compound & space group & case & functional & remark & result \\
\hline
low-density amorphous structure of InGaZnO4 at 5.24 grams per cubic centimetre & - & O atom (bonded to 1 In and 3 Zn; to 2 In and 2 Zn without the defect; 3.87 Å from the defect) at an O vacancy (charge 0; the missing O was bonded to 1 In, 1 Ga and 1 Zn; nearest metals Ga at 1.4 Å, Zn at 1.8 Å, In at 2.2 Å, Zn at 3.0 Å and In at 3.5 Å) & LAK on r2SCAN geometries & such values missed their lab check; a learned potential made the glass & ¹⁷O NMR quadrupolar coupling parameter C_Q -2.52 MHz \\
unimolecular decomposition of the free PdO2 cation to O + PdO⁺ & - & - & ωB97M-V//ωB97X-D3(BJ) & not checked against measurements; spin-contaminated & dissociation energy at 0 K 1.15 eV \\
the reaction Ni(Me-amd)* → Ni(CH3NC(CH3)NCH2)* + H* on Al/Ni-terminated NiAl(110) & - & Me-amd: N,N'-dimethylacetamidinate & RPBE//rev-vdW-DF2 & - & forward activation barrier from the adsorbed reactant 1.34 eV \\
Si(100)-(2×1), with one NH2 and one H on each dimer, and every NH2 on the same side of the row & - & recoil ejection of Si(NH2) from the surface, whole Si(NH2) group kicked along the outward surface normal, 3 Si–Si bonds to the surface, group's Si atom 2.25 Å below the topmost atom, 1.18 nm² cell, 0 K & PBEsol on r2SCAN geometries & the same calculation in r2SCAN missed its lab check on differences between elements' cohesive energies & unrelaxed binding energy of Si(NH2) (cost of removal as a neutral unit, all atoms fixed) 6.18 eV \\
free pair of neutral indium atoms & - & lowest-energy state found, zero impact parameter, as a function of c.m. collision energy & scalar-relativistic CCSD(T) & not checked against measurements & turning-point distance for a collision energy of 1 eV 2.154 angstrom; turning-point distance for a collision energy of 3 eV 2.005 angstrom; turning-point distance for a collision energy of 10 eV 1.766 angstrom; turning-point distance for a collision energy of 30 eV 1.514 angstrom; turning-point distance for a collision energy of 100 eV 1.238 angstrom; turning-point distance for a collision energy of 300 eV 0.982 angstrom \\
ZrO2 in the tetragonal P42/nmc phase with 6.25% gallium and 6.25% niobium substitution on the cation sublattice & - & relaxed lattice parameters and positions (zero stress), one Zr28Ga2Nb2O64 SQS, no configurational averaging & DFT (r2SCAN) & the same calculation in r2SCAN+rVV10 missed its lab check & total energy relative to the ferroelectric orthorhombic phase (Pca21) 0.1 meV per formula unit \\
alpha-GaN & - & Tc on Ga's site, net spin 1 μB at charge +1 and 0 μB at charge 0 & DD-r2SCAN & from an extrapolated curve; such barriers missed their lab check, and real ones can be far lower & classical hole capture barrier at charge 0 from the configuration coordinate diagram 2.23 eV \\
InP & F-43m & stretched along [110], otherwise unconstrained & DFT (r2SCAN) & - & transverse strain perpendicular to the loading direction and to [001] at 1% tensile strain 0.0 %; transverse strain perpendicular to the loading direction and to [001] at 2.5% tensile strain 0.0 %; transverse strain perpendicular to the loading direction and to [001] at 5% tensile strain 0.0 %; transverse strain perpendicular to the loading direction and to [001] at 7.5% tensile strain 0.1 %; transverse strain perpendicular to the loading direction and to [001] at 10% tensile strain 0.2 %; transverse strain perpendicular to the loading direction and to [001] at 12.5% tensile strain 0.3 % \\
gaseous Ir(tfac)3 & - & tfac: trifluoroacetylacetonato & PBE0-D3(BJ) & - & dipole moment of the molecule, μ 3.86 D; HOMO energy level -6.62 eV; theoretical E_LUMO − E_HOMO 4.51 eV; zero-point energy (ZPE) 719.4 kJ mol⁻¹; S°_298 818 J/(mol K); harmonic frequency of the mode with the highest IR intensity 1659 cm⁻¹ \\
Hf0.5Zr0.5O2:Fe (6.25 cat%) in the monoclinic P21/c phase with compensating V_O on 1.56% of sites & - & relaxed lattice parameters and positions (zero stress), one Hf15Zr15Fe2O63 SQS, no configurational averaging & r2SCAN+rVV10 & - & mean Fe charge state from Bader partitioning, positive for electron loss 1.86 e; mean Hf charge state from Bader partitioning, positive for electron loss 2.72 e; mean Zr charge state from Bader partitioning, positive for electron loss 2.68 e; mean O charge state from Bader partitioning, positive for electron loss -1.34 e \\
Al(111) with 5.4 Cl per nm² on its terrace & - & etch step *AlCl2 + *Cl → AlCl3(g) (the Al is an adatom, and takes Cl from the terrace), 1.10 nm² cell & transition-state theory on r2SCAN+rVV10 & not checked against measurements; the products lie above the transition state & log10(k/s⁻¹) for barrier crossing at 25 °C 9.6; log10(k/s⁻¹) for barrier crossing at 250 °C 10.8; log10(k/s⁻¹) for barrier crossing at 600 °C 11.4 \\
amorphous In-Ga-Zn oxide (In:Ga:Zn = 10:1:1) & - & O atom (neighbours In at 2.09 Å (which has 5 O), In at 2.15 Å (5 O), In at 2.31 Å (5 O), In at 2.51 Å (5 O); 2.47 Å from the defect) at an O vacancy (charge +2; the missing O was bonded to 4 In; nearest metals In at 2.2 Å, In at 2.5 Å, In at 2.6 Å, In at 2.6 Å and In at 3.7 Å) & r2SCAN with a full core hole & such values missed their lab check; a learned potential made the glass & change in oxygen K-edge X-ray absorption onset energy from that of the same atom without the defect -0.26 eV; shift in the center of gravity of the O K-edge absorption relative to the same atom without the defect -0.17 eV \\